| compound | space group | theory | enthalpy of formation [eV/atom] |
|---|---|---|---|
| Ti3NbAl2C2 | P3m1 | PET-OMat-S (machine-learned potential) | -0.7 |